Calculations on the Ba₂GaSn₆(110) surface (No. 225) (slab thickness = 7.2 Å) with DFT-HSE06 yield an electron work function of 3.34 eV.